Simulation summary

Compound & Symmetry & System & Method & Remark & Result & measured \\
\hline
Si & - & gallium on a lattice site paired with a vacancy, charge -1, spin 1, about C3v symmetry & r2SCAN on HSE06 geometries & - & net spin on all the Ga atoms -0.01 electrons; net spin on all the Si atoms 2.01 electrons & - \\
NbP & I4₁md & isolated [100] wire in vacuum, 0.49 nm in diameter,, 4 atoms per repeat, as Nb2P2 & RPBE on rescaled r2SCAN geometries & not checked against measurements & excess energy over the bulk crystal (0 K) 1.528 eV/atom; excess energy per nominal surface area (0 K) 1.86 J/m² & - \\
perovskite SrTiO₃:Ba (1 Ba_Sr per 4 f.u.) & - & (001) film at +3% biaxial strain, space group Pm, pseudocubic axes a ≤ b & DFT (PBEsol) & not checked against measurements; for one orientation of the dopants & lattice constant a 4.035 Å; lattice constant b 4.035 Å; lattice constant c 3.831 Å; volume per formula unit 62.39 Å³; mean bond angle at the anions that join octahedra 169.2 degrees & - \\
vacuum-separated ZrO₂ (111) slab containing 2 cation layers and constructed from the monoclinic structure (space group P21/c) & - & with 4 × (O replaced by 2 F) on each face per 49 Å² cell & one-shot HSE06 on r2SCAN+rVV10 orbitals and geometries & not checked against measurements; the k-mesh can miss a band edge & electron affinity (from the bulk band edge, mean of both faces) 5.44 eV & - \\
free-standing single layer of 1T-HfS₂ with one adsorbed antimony atom & - & - & dielectric-dependent range-separated hybrid r2SCAN & a further charge may be stable & most stable charge with Fermi level in mid gap 1 e; highest stable charge 2 e; lowest stable charge -1 e & - \\
Pt2Mo-type Ni₂V & Immm & - & PBEsol + Boltzmann transport & the same calculation in r2SCAN missed its lab check & phonon-limited resistivity at 295 K (along a) 9.01 μΩ cm; phonon-limited resistivity at 295 K (along b) 12.2 μΩ cm; phonon-limited resistivity at 295 K (along c) 38.1 μΩ cm; phonon-limited resistivity at 295 K (averaged over directions) 13.7 μΩ cm & - \\
neutral Y atom interacting with a neutral Lu atom in vacuum & - & lowest electronic state found, head-on collision, by centre-of-mass energy & scalar-relativistic r2SCAN & not checked against measurements & distance of closest approach (at 1 eV) 2.136 Å; distance of closest approach (at 3 eV) 1.965 Å; distance of closest approach (at 10 eV) 1.717 Å; distance of closest approach (at 30 eV) 1.457 Å; distance of closest approach (at 100 eV) 1.174 Å; distance of closest approach (at 300 eV) 0.931 Å & - \\
rock-salt ZrN Σ3 (110)/(114)[11̄0] asymmetric tilt grain boundary & - & - & DFT (r2SCAN) & - & radius of the largest interstitial hole, to the nearest nucleus 2.21 Å & - \\
reaction Ru(dmpd)* → Ru(CH3C(CH2)CC(CH2)CH3)* + H* on Ru(10-11) & - & dmpd: 2,4-dimethylpentadienyl & optB88-vdW//rev-vdW-DF2 & this method puts whole depositions too far uphill & reaction energy (each species adsorbed separately) -0.03 eV & - \\
the reaction C2H5* → C2H4* + H* on Si-terminated ZrSi2(021) (axes c < a < b) & - & - & rev-vdW-DF2 & - & C-H distance in the transition state (breaking bond) 1.75 Å; magnitude of the transition state's imaginary frequency (rigid slab) 527 cm-1; net Bader charge on the adsorbate in the transition state -1.31 e; zero-point correction to the forward barrier -0.19 eV & - \\
monoclinic ZrO2(010) between TiN(001) electrodes with 5.5 more O per nm² & - & Ti atom (bonded to 5 N at 2.00 to 2.38 Å, 1 O at 2.20 Å and 1 Cl at 2.39 Å; bonded to the added Cl; in the electrode's outer plane) at Cl on O's site (2.1 Å into the monoclinic ZrO2(010) from the electrode's outer plane) in a stack & DFT (r2SCAN) & one small model of the interface & Bader charge of Ti (ground state) 2.01 e & - \\
gaseous AlMe(hfac)⁺ & - & singlet, cation of: (hexafluoroacetylacetonato)(methyl)aluminium & ωB97X-D3(BJ) & - & Al-C distance (center to ligand) 1.896 Å; Al-O distance (center to ligand) 1.765 Å; smallest C-Al-O angle 131 degrees; largest C-Al-O angle 132 degrees; O-Al-O angle 97 degrees & - \\
MoC & P-6m2 & slip by [0001] on (01-10) & RPBE on r2SCAN geometries & not checked against measurements & unstable stacking fault energy (relaxed only along the normal) 2198 mJ/m² & - \\
amorphous Si3N4 with 4.3 NH2 and 4.3 NH per nm² & - & reaction [C5HF6O2]* + RuO4 → [C5HF6O2]O2RuO2* at a full inhibitor layer of hexafluoroacetylacetone (enol) (bound by Hhfac + NH2* → C5HO2F6* + NH3; 1.7 per nm²), 1.16 nm² cell, gas at 10 Pa & transition-state theory on r2SCAN+rVV10 & not checked against measurements; its edge-sharing tetrahedra may be unusually reactive; its electronic state is in doubt; one patch of a glass that a learned potential made; the product can fall back, so it assumes a further step that takes 1 s; the slab has a lower form; with estimated vibrations & log10 of the net rate per site in s⁻¹, ignoring competing reactions (150 °C) -0.5; log10 of the net rate per site in s⁻¹, ignoring competing reactions (250 °C) -1.7; log10 of the net rate per site in s⁻¹, ignoring competing reactions (350 °C) -3.4 & - \\
Al(N(CH3)2)(CH3)2 adsorbed on Mo(110) & - & - & r2SCAN+rVV10//rev-vdW-DF2 & the same calculation in rev-vdW-DF2 missed its lab check on binding energies; some starts fell apart, so it may be short-lived & harmonic free energy of adsorption at 10 Pa (200 °C) -1.31 eV; harmonic free energy of adsorption at 10 Pa (300 °C) -1.00 eV; harmonic free energy of adsorption at 10 Pa (400 °C) -0.70 eV & - \\
F atom elimination from MoF₅Cl upon gas-phase electron capture to leave the MoF₄Cl⁻ anion & - & - & r2SCAN-D4//ωB97X-D3(BJ) & not checked against measurements & thermochemical threshold energy at 0 K 0.65 eV & - \\
O at the Σ19 (331)[1-10] symmetric tilt grain boundary in fcc Cu & - & interstitial, 3.59 solute atoms per nm² & DFT (r2SCAN) & the solute changed the boundary's structure & shortest O-Cu distance 2.07 Å; shortest O-O distance 2.53 Å; Bader charge of the O solute -1.10 e; expansion normal to the boundary, relative to the clean one 0.20 Å & - \\
Rh & Fm3̄m & hafnium replacing rhodium at the intrinsic stacking fault on the (111) plane & RPBE on r2SCAN geometries & not checked against measurements & segregation energy (on the site nearest the fault plane, negative if bound) -0.170 eV & - \\
Cu₅Ca & P6/mmm & (10-11) top surface, current along [-12-10], single crystal with fully diffuse surfaces & r2SCAN + a Boltzmann size-effect model & not checked against measurements; its bulk resistivity comes from a calculation that missed its lab check & square-wire resistivity at 295 K (5 nm wide) 26.8 μΩ cm; square-wire resistivity at 295 K (10 nm wide) 17.2 μΩ cm; square-wire resistivity at 295 K (20 nm wide) 12.3 μΩ cm & - \\
Al₂Cu & I4/mcm & solute Zr atoms, rich limits set by the pure elements or spontaneous vacancies, ignoring other compounds & optB86b-vdW on r2SCAN geometries & the same calculation in r2SCAN missed its lab check; this route is in doubt & equilibrium activation energy of diffusion by Al vacancies, from its most stable site (Cu-rich) 1.81 eV; equilibrium activation energy of diffusion by Al vacancies, from its most stable site (Al-rich) 2.05 eV & - \\
gas-phase fragmentation of the rearranged RuOBr₄⁺ cation to O⁺ and neutral RuBr₄ & - & - & ωB97M-V//ωB97X-D3(BJ) & not checked against measurements & dissociation energy at 0 K 7.54 eV & - \\
clean (100)-oriented TiN surface & - & reaction C6H6N* + H2 → aniline + H* at a full inhibitor layer of aniline (bound by aniline → C6H6N* + ½ H2; 4.5 per nm²), 1.78 nm² cell & r2SCAN+rVV10 & - & H-N distance at the transition state (a bond that the reaction forms) 1.38 Å; H-H distance at the transition state (a bond that the reaction breaks) 0.97 Å; N-Ti distance at the transition state (a bond that the reaction breaks) 2.12 Å; lower bound on the transition state's imaginary frequency 949 cm-1; zero-point correction to the transition-state energy (relative to the separated reactants) 0.12 eV & - \\
zinc-blende Ge₀.₅Si₀.₅ & F4̄3m & interstitial tantalum & DFT (r2SCAN) & - & Bader charge of the Ta atom (defect charge 0) 0.70 e; Bader charge of the Ta atom (defect charge -1) 0.62 e & - \\
AlN & - & hafnium dopant on an aluminum site, charge +1, atom: N with 3 Al at 1.89 to 1.91 Å and 1 Hf at 2.02 Å, 2.0 Å from the defect & HSE06 ΔSCF on r2SCAN geometries & such values missed their lab check & core-level N 1s binding-energy shift (relative to the perfect crystal) 0.65 eV & - \\
the reaction SiH2* → SiH* + H* on Si-terminated TiSi(210) (axes b < c < a) & - & - & rev-vdW-DF2 & - & Si-H distance in the transition state (breaking bond) 2.12 Å; magnitude of the transition state's imaginary frequency (rigid slab) 561 cm-1; net Bader charge on the adsorbate in the transition state -0.69 e; zero-point correction to the forward barrier -0.10 eV & - \\
Mo₂N & I4₁/amd & vacancy-assisted silicon migration, on Mo's site, paired with a vacancy of Mo & optB86b-vdW on r2SCAN geometries & not checked against measurements; the host's order may not be its lowest; the perfect host can distort, which makes this less sure; may not be converged with the cell's size & solute-vacancy binding energy (positive if they attract) 0.06 eV & - \\
Ge & - & nitrogen on a lattice site, at the measured lattice, charge 0, spin 1/2, about C3v symmetry, nucleus: Ge with 1 N at 2.12 Å and 3 Ge at 2.49 to 2.50 Å, with the most spin, mean of 3 alike & hybrid DFT (HSE06) & probably depends on the cell's size; sensitive to the k-mesh; the isotropic part lacks core polarization & isotropic ⁷³Ge hyperfine coupling a -59.6 MHz; axial ⁷³Ge hyperfine coupling b (A∥ = a + 2b) -3.12 MHz & - \\
amorphous mixed oxide of indium, gallium and zinc in the atomic proportions 1:1:4 & - & Zn atom (bonded to 4 O; 2.59 Å from the defect) at interstitial H (charge +1; as a hydroxyl; nearest metals Zn at 2.3 Å, Zn at 2.4 Å, Zn at 2.4 Å, Zn at 2.6 Å and Zn at 2.7 Å) & DFT (r2SCAN) & not checked against measurements; a learned potential made the glass; includes a lasting rearrangement of the glass; without the cell's charged background, about 0.2 eV higher per unit of positive charge; with the core hole its sign may differ & initial-state Zn 1s binding-energy shift (relative to its element's mean in the defect-free film) -0.13 eV; initial-state Zn 1s binding-energy shift (relative to the same atom without the defect) 0.11 eV & - \\
CaO & - & - & DD-PBE0 on r2SCAN+rVV10 geometries & - & theoretical band gap 6.2 eV & band gap 6.9 eV (direct, optical) \\
bare W(110) & - & reaction SiH2(NEt2)2 → SiH(NEt2)2* + H* (SiH2(NEt2)2 = bis(diethylamino)silane), 1.13 nm² cell & r2SCAN+rVV10 & - & Si-H distance at the transition state (a bond that the reaction breaks) 2.05 Å; lower bound on the transition state's imaginary frequency 602 cm-1; zero-point correction to the transition-state energy (relative to the separated reactants) -0.09 eV & - \\
ring-C6 adsorbed on Co/Si-terminated CoSi(100) & - & ring-C6: a ring of bare carbon atoms & rev-vdW-DF2 & the surface itself rearranges & shortest bond from adsorbate C to surface Si 1.87 Å; shortest bond from adsorbate C to surface Co 1.84 Å; longest C-C bond length within the adsorbate 1.46 Å & - \\
thermal ALD cycle Ni(CH₂CHCH₂)₂ → purge → SiH₄ → purge for NiSi on the Ni/Si-terminated (111) surface of NiSi & - & doses: 10 Pa for 2 s then 100 Pa for 10 s, with 5 s purges & a mean-field microkinetic model on r2SCAN+rVV10//rev-vdW-DF2 (worse than guessing on published processes) & this model missed its lab check; growth from the precursor alone may be false; the model has no sink for the precursor's carbon, so any that stays limits growth; unlimited, CVD-like growth from an endless supply of gas, off the film's composition, with solid C favoured; the amount may depend on the film's assumed reach & net Ni growth per cycle (400 °C) 47 atoms/nm²; net Si growth per cycle (400 °C) 94 atoms/nm² & - \\